B$_3$N$_2$P (Fmm2, orthorhombic); r2SCAN+D3(BJ); median photon energy of the optical transitions 5.009 eV